DFT results

NbSi₂Zr [Pmc2₁] was studied in r2SCAN, where its ρ_calc equals 6.07 g/cm^3, its E_compound − E_competing phases equals 97 meV/atom, its cohesive energy (E_coh) equals 6.13 eV per atom and its DOS(E_F) equals 0.45 per eV per atom. Within r2SCAN, As₈CoFeRu₂ [P2/m] is found to have a ρ_calc of 7.88 g/cm^3, an E_compound − E_competing phases of 10 meV/atom, a cohesive energy (E_coh) of 4.07 eV per atom and a DOS(E_F) of 0.06 per eV per atom. Within r2SCAN, Mn4Rh2Cu2N [I4/mmm] is found to have a ρ_calc of 8.40 g/cm^3, an E_compound − E_competing phases of 46 meV/atom, a cohesive energy (E_coh) of 4.37 eV per atom and a DOS(E_F) of 0.42 per eV per atom. Pt₂Sn₂Zn₃ [P6₃/mmc] (no spin) was studied in r2SCAN, where its ρ_calc equals 10.77 g/cm^3, its cohesive energy (E_coh) equals 3.66 eV per atom and its DOS(E_F) equals 0.25 per eV per atom. Cu₃Ge₂Y [P-3m1] was studied in r2SCAN, where its ρ_calc equals 7.38 g/cm^3, its E_compound − E_competing phases equals 83 meV/atom, its cohesive energy (E_coh) equals 4.30 eV per atom and its DOS(E_F) equals 0.41 per eV per atom. Within r2SCAN+rVV10, Ga₂S₅Ti [P2₁/m] is found to have a ρ_calc of 3.45 g/cm^3, an E_compound − E_competing phases of 48 meV/atom and a cohesive energy (E_coh) of 4.33 eV per atom. Cd₃O₆Rh [Ia-3] was studied in r2SCAN, where its ρ_calc equals 6.83 g/cm^3, its E_compound − E_competing phases equals 124 meV/atom and its cohesive energy (E_coh) equals 3.49 eV per atom. Within r2SCAN, GaN₃Zn₃ [Cmc2₁] is found to have a ρ_calc of 6.34 g/cm^3, an E_compound − E_competing phases of 79 meV/atom and a cohesive energy (E_coh) of 3.22 eV per atom. Within r2SCAN+U, Ba₄FeNbO₈ [P2₁/c] is found to have a ρ_calc of 5.81 g/cm^3 and an E_compound − E_competing phases of -17 meV/atom. Ag2MoO5 [I41/a] was studied in r2SCAN+U, where its ρ_calc equals 5.76 g/cm^3 and its E_compound − E_competing phases equals 37 meV/atom. Co₃N₄Ti₂Y [P1] was studied in r2SCAN, where its ρ_calc equals 6.23 g/cm^3, its E_compound − E_competing phases equals 147 meV/atom, its cohesive energy (E_coh) equals 5.74 eV per atom and its DOS(E_F) equals 0.37 per eV per atom. Within r2SCAN, NiAl2ZrN4 [Pm] is found to have a ρ_calc of 5.04 g/cm^3, an E_compound − E_competing phases of 77 meV/atom, a cohesive energy (E_coh) of 5.85 eV per atom and a DOS(E_F) of 0.03 per eV per atom. BaCoO₂ [C2] was studied in r2SCAN, where its ρ_calc equals 5.73 g/cm^3, its E_compound − E_competing phases equals 21 meV/atom and its cohesive energy (E_coh) equals 5.11 eV per atom. Within r2SCAN, As₂CaO₆ [R3] is found to have a ρ_calc of 4.29 g/cm^3, an E_compound − E_competing phases of 136 meV/atom and a cohesive energy (E_coh) of 4.56 eV per atom. AlCu₄Y [F-43m] was studied in r2SCAN, where its ρ_calc equals 6.98 g/cm^3, its E_compound − E_competing phases equals 46 meV/atom, its cohesive energy (E_coh) equals 4.17 eV per atom and its DOS(E_F) equals 0.07 per eV per atom. Within r2SCAN, CaO₄Sc₂ [P-6] is found to have a ρ_calc of 3.88 g/cm^3, an E_compound − E_competing phases of 55 meV/atom and a cohesive energy (E_coh) of 6.71 eV per atom. Measurements on CaO4Sc2 (Pnma) find a density of 3.89 g/cm³.